Computed values

Q: What does r²SCAN+rVV10 give for amorphous aluminum silicon oxide (Si/(Al+Si) = 0.47) (remark: a learned potential made the glass)?
A: The optical relative permittivity ε_opt is 2.47 and the ε_static is 6.07.

Task: estimate the r²SCAN+rVV10 result for amorphous Al68Ti20Si12 oxide (remark: a learned potential made the glass).
Answer: optical relative permittivity ε_opt 3.29 and ε_static 10.5

Q: What does r²SCAN+rVV10 give for a-Ge-Se-Te (31 at.% Se and 19 at.% Te, balance Ge) (remark: a learned potential made the glass)?
A: The optical relative permittivity ε_opt is 15.0 and the ε_static is 27.4.

Task: estimate the r²SCAN+rVV10 result for a-ITZO (Zn:Sn:In = 43:37:20) (remark: a learned potential made the glass).
Answer: optical relative permittivity ε_opt 4.35 and ε_static 15.7

Task: estimate the r²SCAN+rVV10 result for amorphous zirconium silicon hafnium oxide (Zr₀.₆₃Si₀.₃₁Hf₀.₀₆O₂) (remark: a learned potential made the glass).
Answer: optical relative permittivity ε_opt 3.75 and ε_static 15.3

Q: What does r²SCAN+rVV10 give for amorphous Si oxynitride with 50% N (remark: a learned potential made the glass)?
A: The optical relative permittivity ε_opt is 3.04 and the ε_static is 5.84.

Task: estimate the r²SCAN+rVV10 result for amorphous hafnium lead oxide (Hf₀.₉₃Pb₀.₀₇O₁.₉₃) (remark: a learned potential made the glass).
Answer: optical relative permittivity ε_opt 4.48 and ε_static 20.0

Q: What does r²SCAN+rVV10 give for amorphous Ti84Si9Nb7 oxide (remark: a learned potential made the glass)?
A: The optical relative permittivity ε_opt is 5.27 and the ε_static is 27.0.

Task: estimate the r²SCAN+rVV10 result for amorphous La53Hf23Zr17Si7 oxide (remark: a learned potential made the glass).
Answer: optical relative permittivity ε_opt 4.19 and ε_static 22.6

Q: What does r²SCAN+rVV10 give for a-SiBON (36.2 at.% Si, 6.4 at.% B, 8.6 at.% O and 48.8 at.% N) (remark: a learned potential made the glass)?
A: The optical relative permittivity ε_opt is 3.86 and the ε_static is 7.89.

Task: estimate the r²SCAN+rVV10 result for amorphous tantalum tungsten barium titanium oxide (W/(Ta+W+Ba+Ti) = 0.31, Ba/(Ta+W+Ba+Ti) = 0.19, Ti/(Ta+W+Ba+Ti) = 0.17) (remark: a learned potential made the glass).
Answer: optical relative permittivity ε_opt 3.72 and ε_static 15.8

Q: What does r²SCAN+rVV10 give for amorphous tin silicon oxide (Sn₀.₇₂Si₀.₂₈O₂) (remark: a learned potential made the glass)?
A: The optical relative permittivity ε_opt is 3.57 and the ε_static is 10.9.

Task: estimate the r²SCAN+rVV10 result for a-Al-La-O (cation ratio Al:La = 78:22) (remark: a learned potential made the glass).
Answer: optical relative permittivity ε_opt 3.13 and ε_static 12.1

Q: What does r²SCAN+rVV10 give for a-Hf-Ti-Si-O (cation ratio Hf:Ti:Si = 77:13:10) (remark: a learned potential made the glass)?
A: The optical relative permittivity ε_opt is 4.31 and the ε_static is 18.9.

Q: What does r²SCAN+rVV10 give for a-Se-Sb-Ag-Ge (20 at.% Sb, 15 at.% Ag and 15 at.% Ge, balance Se) (remark: a learned potential made the glass)?
A: The optical relative permittivity ε_opt is 12.9 and the ε_static is 26.0.

Task: estimate the r²SCAN+rVV10 result for a-MgSiON (22.2 at.% Mg, 22.2 at.% Si, 33.3 at.% O and 22.2 at.% N) (remark: a learned potential made the glass).
Answer: optical relative permittivity ε_opt 3.18 and ε_static 8.97

Task: estimate the r²SCAN+rVV10 result for amorphous Zn41Ga32In27 oxide (remark: a learned potential made the glass).
Answer: optical relative permittivity ε_opt 4.04 and ε_static 14.6

Task: estimate the r²SCAN+rVV10 result for a-ITO (Sn:In = 68:32) (remark: a learned potential made the glass).
Answer: optical relative permittivity ε_opt 4.38 and ε_static 16.1

Q: What does r²SCAN+rVV10 give for amorphous Hf57Ta43 oxide (remark: a learned potential made the glass)?
A: The optical relative permittivity ε_opt is 4.29 and the ε_static is 17.6.

Q: What does r²SCAN+rVV10 give for amorphous indium aluminum silicon oxide (In₀.₇₈Al₀.₁₃Si₀.₀₉O₁.₅₄₅) (remark: a learned potential made the glass)?
A: The optical relative permittivity ε_opt is 3.99 and the ε_static is 14.6.

Q: What does r²SCAN+rVV10 give for amorphous La53Al29Sr18 oxide (remark: a learned potential made the glass)?
A: The optical relative permittivity ε_opt is 3.71 and the ε_static is 19.9.

Q: What does r²SCAN+rVV10 give for amorphous gallium silicon tungsten oxide (Si/(Ga+Si+W) = 0.3, W/(Ga+Si+W) = 0.19) (remark: a learned potential made the glass)?
A: The optical relative permittivity ε_opt is 2.87 and the ε_static is 7.70.

Q: What does r²SCAN+rVV10 give for amorphous zirconium silicon yttrium oxide (Si/(Zr+Si+Y) = 0.29, Y/(Zr+Si+Y) = 0.24) (remark: a learned potential made the glass)?
A: The optical relative permittivity ε_opt is 3.72 and the ε_static is 15.7.

Task: estimate the r²SCAN+rVV10 result for a-HfZrYSiON (20.5 at.% Hf, 7.6 at.% Zr, 5.7 at.% Y, 4.2 at.% Si, 40.4 at.% O and 21.7 at.% N) (remark: a learned potential made the glass).
Answer: optical relative permittivity ε_opt 5.20 and ε_static 21.5

Task: estimate the r²SCAN+rVV10 result for a-As₃Se₇ (remark: a learned potential made the glass).
Answer: optical relative permittivity ε_opt 8.08 and ε_static 11.3

Q: What does r²SCAN+rVV10 give for amorphous tin indium aluminum gallium oxide (In/(Sn+In+Al+Ga) = 0.28, Al/(Sn+In+Al+Ga) = 0.25, Ga/(Sn+In+Al+Ga) = 0.07) (remark: a learned potential made the glass)?
A: The optical relative permittivity ε_opt is 3.93 and the ε_static is 12.9.

Task: estimate the r²SCAN+rVV10 result for amorphous In72Si22Ge6 oxide (remark: a learned potential made the glass).
Answer: optical relative permittivity ε_opt 3.79 and ε_static 12.4

Q: What does r²SCAN+rVV10 give for amorphous hafnium lanthanum aluminum tantalum oxide (La/(Hf+La+Al+Ta) = 0.26, Al/(Hf+La+Al+Ta) = 0.24, Ta/(Hf+La+Al+Ta) = 0.11) (remark: a learned potential made the glass)?
A: The optical relative permittivity ε_opt is 4.03 and the ε_static is 20.1.

Q: What does r²SCAN+rVV10 give for amorphous zirconium lanthanum yttrium oxide (La/(Zr+La+Y) = 0.28, Y/(Zr+La+Y) = 0.25) (remark: a learned potential made the glass)?
A: The optical relative permittivity ε_opt is 4.38 and the ε_static is 24.4.

Task: estimate the r²SCAN+rVV10 result for a-SiMgON (32.2 at.% Si, 11.9 at.% Mg, 15.1 at.% O and 40.8 at.% N) (remark: a learned potential made the glass).
Answer: optical relative permittivity ε_opt 3.66 and ε_static 9.61

Q: What does r²SCAN+rVV10 give for amorphous zinc indium tin silicon oxide (In/(Zn+In+Sn+Si) = 0.16, Sn/(Zn+In+Sn+Si) = 0.15, Si/(Zn+In+Sn+Si) = 0.14) (remark: a learned potential made the glass)?
A: The optical relative permittivity ε_opt is 3.82 and the ε_static is 12.5.

Task: estimate the r²SCAN+rVV10 result for a-SiAlON (26.4 at.% Si, 14.8 at.% Al, 26.5 at.% O and 32.3 at.% N) (remark: a learned potential made the glass).
Answer: optical relative permittivity ε_opt 3.41 and ε_static 7.99